{"compound": "MgHg₂ZnTe₄", "space_group": "R3m", "method": "HISS", "remark": "without LO-TO splitting", "top optical phonon [cm-1]": 269}
{"compound": "BaAl₂S₂Se₂", "space_group": "Cccm", "method": "PET-OMAD-S (machine-learned potential)", "bulk modulus [GPa]": 31}
{"compound": "Ga₅Si", "space_group": "P6̄2m", "system": "constrained to the Al₅Si lattice", "method": "rev-vdW-DF2", "density of states within about 0.2 eV of the Fermi level [states/eV per atom]": 0.398}
{"compound": "Cd₃Hg₂SeTe₄", "space_group": "R3m", "system": "under biaxial strain of -1.6% in the (101̄0) plane", "method": "r²SCAN", "energy relative to the unstrained cell [meV/atom]": 3.379, "mean in-plane stress, positive in tension [GPa]": -0.996}
{"compound": "AlGaN₂", "space_group": "P4/mmm", "system": "1/1 superlattice", "method": "PET-OMAD-S+D3(BJ) (machine-learned potential)", "volume [Å³/atom]": 8.7}
{"compound": "Ba₂Sb₂O₅", "space_group": "P2₁/c", "method": "GGA-PBEsol", "elastic Debye temperature [K]": 269.9}
{"compound": "NbTi₄Mo", "space_group": "P3m1", "method": "GGA-PBEsol", "elastic constant C33 [GPa]": 213.9, "elastic constant C44 [GPa]": 31.65, "Drude plasma energy (mean over directions) [eV]": 3.506, "Drude plasma energy (in the basal plane) [eV]": 3.453, "Drude plasma energy (along c) [eV]": 3.609, "resistivity times mean free path, ρλ (mean over directions) [10⁻¹⁶ Ω m²]": 10.26}
{"compound": "FrRbK2OI2", "space_group": "I4mm", "method": "r²SCAN", "energy of formation [eV/atom]": -1.57}
{"compound": "In₅As₄Sb", "space_group": "R3m", "system": "under 2 GPa pressure", "method": "GFN1-xTB (tight binding)", "volume [Å³/atom]": 28.4}
{"compound": "Pt₂NiCuAl₂", "space_group": "R3m", "system": "[11̄00]–[112̄0] shear strain: +6.75%", "method": "PET-OMat-S (machine-learned potential)", "energy relative to the unstrained cell [meV/atom]": 2.362, "shear stress [GPa]": 0.659}
{"compound": "HfMo₅Ge₂", "space_group": "P4̄m2", "method": "MACE-MPA-0 (machine-learned potential)", "volume [Å³/atom]": 15.9}
{"compound": "Ca₂LaTaO₆", "space_group": "R3̄", "method": "r2SCAN+rVV10", "mean electron mass [m_e]": 0.75}
{"compound": "Li2BaS2", "space_group": "I4/mmm", "method": "HSE", "calculated band gap [eV]": 2.96}
{"compound": "AgMgAsS4", "space_group": "I-4", "method": "MACE-MPA-0 (machine-learned potential)", "volume [Å³/atom]": 23.5}
{"compound": "In₃TeIS", "space_group": "P3m1", "method": "GGA-PBEsol", "resistivity times mean free path, ρλ (in the basal plane) [10⁻¹⁶ Ω m²]": 46.89, "resistivity times mean free path, ρλ (along c) [10⁻¹⁶ Ω m²]": 42.02, "Poisson's ratio (Hill average)": 0.377, "longitudinal speed of sound in a polycrystal [km/s]": 2.785, "transverse speed of sound in a polycrystal [km/s]": 1.238, "elastic Debye temperature [K]": 135.3}
{"compound": "LaAgCdSb₂", "space_group": "P3m1", "system": "[112̄0]–[11̄00] shear strain: +4.5%", "method": "HSE", "calculated smallest direct gap [eV]": 0.878, "energy relative to the unstrained cell [meV/atom]": 6.015, "shear stress [GPa]": 1.489}
{"compound": "SnSi₂", "space_group": "C2/m", "method": "r²SCAN", "density [g/cm³]": 3.956, "mean distance to the nearest neighbour [Å]": 2.429, "lattice constant a [Å]": 13.54, "lattice constant b [Å]": 4.103, "lattice constant c [Å]": 5.837, "β of the conventional cell [°]": 115.1}
{"compound": "CaScTaAu₂", "space_group": "I4̄m2", "method": "OFR2", "energy of formation [eV/atom]": -0.19}
{"compound": "CoPd₇", "space_group": "Fm3̄m", "method": "EAM (force field)", "volume [Å³/atom]": 14.3}
{"compound": "NbMo₄Si", "space_group": "Amm2", "method": "GGA-PBEsol", "volume [Å³/atom]": 15.1}
{"compound": "Zr2SSeTe2", "space_group": "P3m1", "system": "-3% biaxial strain in the (0001) plane", "method": "rVV10", "remark": "without LO-TO splitting", "top optical phonon [cm-1]": 298}
{"compound": "Pb3ZnSe2Te2", "space_group": "R-3m", "method": "GGA-PBEsol", "energy of formation [eV/atom]": -0.36}
{"compound": "Zr₃InB", "space_group": "Pm3̄m", "method": "r2SCAN+SOC", "energy of formation [eV/atom]": -0.51}
{"compound": "Sc2TaNbSe8", "space_group": "C2", "method": "r²SCAN", "mean distance from the Sc site to its 8 nearest neighbours [Å]": 2.859}
{"compound": "PtAlSn", "space_group": "F4̄3m", "method": "TPSS", "volume [Å³/atom]": 19.7}
{"compound": "CaAuSi", "space_group": "Pmma", "method": "r²SCAN", "volume [Å³/atom]": 22.1}
{"compound": "Zn3InAlS6", "space_group": "R3m", "method": "PET-OMAD-S+D3(BJ) (machine-learned potential)", "elastic constant C44 [GPa]": 17.66, "Poisson's ratio (Hill average)": 0.336}
{"compound": "SrHfNb₂O₈", "space_group": "C2/m", "method": "CHGNet 0.3.0+D3(BJ) (machine-learned potential)", "remark": "doubtful: it relaxed to a cell whose proportions differ from the given one's by over 8%", "shear modulus (Hill average) [GPa]": 22.64, "Young's modulus (Hill average) [GPa]": 56.86, "highest zone-centre vibration of the computed cell [cm⁻¹]": 874.6, "Poisson's ratio (Hill average)": 0.256, "longitudinal speed of sound in a polycrystal [km/s]": 3.739, "transverse speed of sound in a polycrystal [km/s]": 2.142}
{"compound": "nickel monoxide", "space_group": "R3̄m", "system": "uniaxially strained by -2% along [11̄00]", "method": "HSE", "net moment [μB/atom]": 0.00}
{"compound": "MgHgTe₂", "space_group": "Amm2", "method": "MACE-MPA-0 (machine-learned potential)", "shear modulus (Hill average) [GPa]": 9.87, "Young's modulus (Hill average) [GPa]": 25.60, "highest zone-centre vibration of the computed cell [cm⁻¹]": 236.9, "Poisson's ratio (Hill average)": 0.297, "longitudinal speed of sound in a polycrystal [km/s]": 2.502, "transverse speed of sound in a polycrystal [km/s]": 1.345}
{"compound": "Zn2Si2P3Sb", "space_group": "C2", "method": "HSE", "calculated band gap [eV]": 1.58}
{"compound": "Y₆C₃Se₂S", "space_group": "C2/m", "system": "under biaxial strain of +1.5% in the (001) plane", "method": "r²SCAN", "energy relative to the unstrained cell [meV/atom]": 6.274, "mean in-plane stress, positive in tension [GPa]": 3.316}